Calculated properties

CrVO4-type InPO4 [#63] was studied in r²SCAN, with faces that a learned potential relaxed and DFT didn't, where its energy of formation of a 5 nm nanocrystal based on surface slabs optimised with an ML potential instead of DFT equals -2.163 eV/atom.
Within r²SCAN, with faces that a learned potential relaxed and DFT didn't, Pr4Zn2P2O5 [#166] (face: (1 0 15)) is found to have an energy of formation of a 5 nm nanocrystal based on surface slabs optimised with an ML potential instead of DFT of -2.409 eV/atom.
CuMgF4 (copper magnesium fluoride) [#65] was studied in r²SCAN, with faces that a learned potential relaxed and DFT didn't, where its energy of formation of a 5 nm nanocrystal based on surface slabs optimised with an ML potential instead of DFT equals -2.739 eV/atom.
Within r²SCAN, with faces that a learned potential relaxed and DFT didn't, Ca2PbZr3N4 (calcium lead zirconium nitride) [#166] is found to have an energy of formation of a 5 nm nanocrystal based on surface slabs optimised with an ML potential instead of DFT of -1.389 eV/atom.
Y2Co2I (yttrium cobalt iodide) [#187] (face: (0 0 1)) was studied in r²SCAN, with faces that a learned potential relaxed and DFT didn't, where its energy of formation of a 5 nm nanocrystal based on surface slabs optimised with an ML potential instead of DFT equals -0.411 eV/atom.
Within r²SCAN, with faces that a learned potential relaxed and DFT didn't, V2ZnGaN (vanadium zinc gallium nitride) [#156] is found to have an energy of formation of a 5 nm nanocrystal based on surface slabs optimised with an ML potential instead of DFT of -0.458 eV/atom.
Within r²SCAN, with faces that a learned potential relaxed and DFT didn't, Ni3SnTe2 (nickel tin telluride) [#194] is found to have an energy of formation of a 5 nm nanocrystal based on surface slabs optimised with an ML potential instead of DFT of -0.066 eV/atom.
PbFCl-type CaHCl [#129] (face: (0 0 1)) was studied in r²SCAN, with faces that a learned potential relaxed and DFT didn't, where its energy of formation of a 5 nm nanocrystal based on surface slabs optimised with an ML potential instead of DFT equals -1.684 eV/atom.
K2MgF4 [I4/mmm] was studied in r²SCAN, with faces that a learned potential relaxed and DFT didn't, where its energy of formation of a 5 nm nanocrystal based on surface slabs optimised with an ML potential instead of DFT equals -3.342 eV/atom.
La2H2Se [P-3m1] (face: (0 0 1)) was studied in r²SCAN, with faces that a learned potential relaxed and DFT didn't, where its energy of formation of a 5 nm nanocrystal based on surface slabs optimised with an ML potential instead of DFT equals -1.206 eV/atom.
Ir5In2GeB2 [#127] was studied in r²SCAN, with faces that a learned potential relaxed and DFT didn't, where its energy of formation of a 5 nm nanocrystal based on surface slabs optimised with an ML potential instead of DFT equals 0.000 eV/atom.
Within r²SCAN, with faces that a learned potential relaxed and DFT didn't, intermetallic RePt2Au2 [#164] (face: (0 0 1)) is found to have an energy of formation of a 5 nm nanocrystal based on surface slabs optimised with an ML potential instead of DFT of 0.232 eV/atom.
Hf2Si2TeS [#99] (face: (0 0 1)) was studied in r²SCAN+rVV10, with faces that a learned potential relaxed and DFT didn't, where its energy of formation of a 5 nm nanocrystal based on surface slabs optimised with an ML potential instead of DFT equals -0.862 eV/atom.
PbPtS3 [Pnma] was studied in r²SCAN, with faces that a learned potential relaxed and DFT didn't, where its energy of formation of a 5 nm nanocrystal based on surface slabs optimised with an ML potential instead of DFT equals -0.389 eV/atom.
LiGdO2 (lithium gadolinium oxide) [#166] (face: (0 0 1)) was studied in r²SCAN, with faces that a learned potential relaxed and DFT didn't, where its energy of formation of a 5 nm nanocrystal based on surface slabs optimised with an ML potential instead of DFT equals -2.901 eV/atom.
Within r²SCAN, with faces that a learned potential relaxed and DFT didn't, SrBeF4 [I41/amd] is found to have an energy of formation of a 5 nm nanocrystal based on surface slabs optimised with an ML potential instead of DFT of -3.833 eV/atom.
intermetallic Au2ZrAl [#225] (face: (1 1 1)) was studied in r²SCAN, with faces that a learned potential relaxed and DFT didn't, where its energy of formation of a 5 nm nanocrystal based on surface slabs optimised with an ML potential instead of DFT equals -0.350 eV/atom.
SrNiF6 (strontium nickel fluoride) [#166] was studied in r²SCAN, with faces that a learned potential relaxed and DFT didn't, where its energy of formation of a 5 nm nanocrystal based on surface slabs optimised with an ML potential instead of DFT equals -2.700 eV/atom.
Within r²SCAN, with faces that a learned potential relaxed and DFT didn't, intermetallic Ca2NdNi4 [#166] (face: (0 0 1)) is found to have an energy of formation of a 5 nm nanocrystal based on surface slabs optimised with an ML potential instead of DFT of -0.025 eV/atom.